Computed values

Compound & Space group & Case & Theory & Remark & Result \\
\hline
Nb2CN & P3m1 & neutral H interstitial, 32-atom cell, from the pure elements & r²SCAN & - & formation energy 1.65 eV \\
Fe3Al & #123 & Mo incorporated on the Fe sublattice (next to 4 Al and 10 Fe), 1 in 24 & PBEsol+DMFT & - & largest lasting moment of a d shell in the paramagnet 1.979 μB; largest instantaneous moment of a d shell 2.401 μB \\
CuZnBi & #63 & 2D slab, 1 layer & r²SCAN & doubtful: it includes the strain energy of another functional's geometry & formation energy 0.05 eV/atom \\
In3Ga2P2Sb3 & #5 & Zn incorporated on the Ga sublattice, 1 in 6 & r²SCAN & - & lattice constant a 13.69 Å; lattice constant b 6.106 Å; lattice constant c 9.621 Å; mean distance from the doped site to its 4 nearest neighbours 2.558 Å; change in volume per atom -0.263 % \\
(010) La2PdGe2 surface & #12 & 4.4 Å film & GGA-PBEsol & - & computed band gap 0.00 eV \\
CaAuBi & #216 & Ag incorporated on the Ca sublattice, 1 in 8 & r²SCAN & - & density of states within about 0.4 eV of the Fermi level 0.149 states/eV per atom \\
MgBeSi2P4 & #82 & - & DD-r2SCANH & - & computed widest gap near the Fermi level 2.095 eV; computed gap between filled and empty levels 2.095 eV \\
La5TlSe4 & #87 & - & r²SCAN & - & volume 29.9 Å³/atom \\